First-principles data

W2N in I41/amd, randomly placed W vacancies, 12.0 per 100 lattice sites, or 18% of the W sites by LDA on PBEsol geometries => density of states at the Fermi level 0.43 states/(eV atom)
Ir in Fm-3m, free-standing 1.09 nm thick (110) film, 8 atomic layers, with 9.5 Cl atoms/nm² adsorbed in an ordered layer on the top face by RPBE on rescaled r²SCAN geometries (remark: functionals differ widely on its moments) => density of states at the Fermi level (per atom of the conductor) 1.40 states/(eV atom)
molybdenum monophosphide in P-6m2, suspended (0001)-oriented film, 1.43 nm in thickness,, 9 atomic planes, top and bottom surfaces terminated by molybdenum by r2SCAN => density of states at the Fermi level 0.503 states/(eV atom)
scandium trialuminide in Pm-3m, suspended (110)-oriented film, 0.72 nm in thickness,, 5 atomic planes, Al termination on each side, ordered F adsorption on the top surface at 4.2 atoms nm⁻² by PBEsol on rescaled r²SCAN geometries => density of states at the Fermi level (per atom of the conductor) 0.488 states/(eV atom)
wolfram in Im-3m, suspended (110)-oriented film, 0.67 nm in thickness,, 3 atomic planes, ordered array of 7 F adatoms per nm² on the upper surface by RPBE on rescaled r²SCAN geometries => density of states at the Fermi level (per atom of the conductor) 0.794 states/(eV atom)
platinum monosilicide in Pnma, free-standing [100] nanowire (d = 0.45 nm), 6-atom Pt3Si3 repeat unit by PBEsol + non-self-consistent spin-orbit coupling on rescaled r²SCAN geometries (remark: partly reconstructed from the ideal cut) => density of states at the Fermi level (broadened, with the Fermi level inside its gap) 0.0014 states/(eV atom)
Ru in P63/mmc, free-standing 1.07 nm thick (0001) film, 5 atomic layers, with 7.9 F atoms/nm² adsorbed in an ordered layer on the top face by RPBE on rescaled r²SCAN geometries => density of states at the Fermi level (per atom of the conductor) 1.14 states/(eV atom)
Al5W in P6322, randomly placed W vacancies, 6.2 per 100 lattice sites, or 38% of the W sites by PBEsol => density of states at the Fermi level 0.35 states/(eV atom)
tantalum(IV) carbide in Fm-3m, N randomly substituted for C, 12.0 defects per 100 lattice sites, i.e. 24% of the C sublattice by r²SCAN on PBEsol geometries => density of states at the Fermi level 0.32 states/(eV atom)
tantalum(III) nitride in P-6m2, Si randomly substituted for Ta, 2.9 defects per 100 lattice sites, i.e. 6% of the Ta sublattice by LDA on PBEsol geometries => density of states at the Fermi level 0.10 states/(eV atom)
titanium monoaluminide in P4/mmm, anti-site disordering, LRO parameter 0.00, ordered = 1, random = 0 by PBEsol => density of states at the Fermi level 0.92 states/(eV atom), energy above the perfect crystal 0.166 eV/atom
moly disilicide in I4/mmm, vacancies created by randomly removing Si atoms, 3.2 defects per 100 lattice sites, i.e. 5% of the Si sublattice by PBEsol => density of states at the Fermi level 0.45 states/(eV atom)